First-principles data

| Compound | System | Functional | Remark | Conduction band minimum below the vacuum level [eV] |
|---|---|---|---|---|
| Sb2Se3 | I(Se) (site 1 of 3) in a sheet, 8.33% I substitution | hybrid DFT (HSE06) | doubtful | 4.0 |